{"compound": "Zr₂MnPt₉", "space_group": "P4/mmm, #123", "system": "neutral vacancy on the Pt sublattice (site 3 of 4), relative to the pure elements, supercell of 24 atoms", "method": "r²SCAN", "E_form [eV]": 2.19}
{"compound": "Ta₅Mn₄Rh", "space_group": "P4/mmm, #123", "system": "(101) surface, slab thickness = 11.8 Å", "method": "vdW-DF-cx", "DOS within ~0.2 eV of E_F [states/eV per atom]": 0.713, "spin polarization near the Fermi level [%]": -9.76, "largest atomic spin magnetic moment [μ_B]": 3.818}
{"compound": "Nb₃Ag₂", "space_group": "Fmmm, #69", "method": "PET-MAD-S 1.6 (machine-learned potential)", "cell volume per atom [Å^3/atom]": 17.7}
{"compound": "Y₆GaBi₂", "space_group": "P-62m, #189", "method": "HSE12", "DOS within ~0.4 eV of E_F [states/eV per atom]": 0.828}
{"compound": "Zn2PBr", "space_group": "I-42d", "system": "neutral P-on-Br antisite, 32-atom cell", "method": "r²SCAN", "remark": "doubtful: the moment doesn't fit the electron count, so bands are partly filled on this k-mesh", "net spin magnetisation per cell [μ_B]": 0.667, "largest atomic spin magnetic moment [μ_B]": 0.131}
{"compound": "TiCoNi4Al4", "space_group": "P1", "system": "neutral Ti-on-Al antisite (next to 2 Co and 6 Ni), 30-atom cell", "method": "r²SCAN", "DOS within ~0.4 eV of E_F [states/eV per atom]": 0.535}
{"compound": "Mn₂Ga₅", "space_group": "P4/mbm, #127", "system": "(100) surface, slab thickness = 8.7 Å", "method": "HSE06", "remark": "doubtful: it includes the strain energy of another functional's geometry", "γ_surf [J m⁻²]": 0.80}
{"compound": "Au5Sn", "space_group": "R32", "system": "Y substituting for Au (next to 10 Au and 2 Sn), 1 in 20", "method": "AM05", "DOS within ~0.4 eV of E_F [states/eV per atom]": 0.320}
{"compound": "LaNiBi", "space_group": "F-43m", "system": "(110) surface, 4.7 Å film", "method": "HSE06+BSE", "remark": "doubtful", "binding energy E_b of the lowest-energy direct exciton [eV]": 0.399, "lowest bright exciton energy [eV]": 0.622}
{"compound": "SrRuAgP", "space_group": "P4/nmm, #129", "system": "(100) surface, slab thickness = 7.9 Å", "method": "HSE06", "DOS within ~0.2 eV of E_F [states/eV per atom]": 0.333}
{"compound": "Zr₃Ta₂Ge₃", "space_group": "P6₃/mcm, #193", "system": "substitutional Nb on the Zr site, site fraction 1/12", "method": "r²SCAN+rVV10", "remark": "doubtful: it includes the strain energy of another functional's geometry", "substitution energy [eV]": 0.95}
{"compound": "RbMgIrCl₆", "space_group": "P312, #149", "system": "neutral Kr interstitial, relative to the pure elements, supercell of 27 atoms", "method": "r²SCAN+D3(BJ)-ATM", "E_form [eV]": 0.46}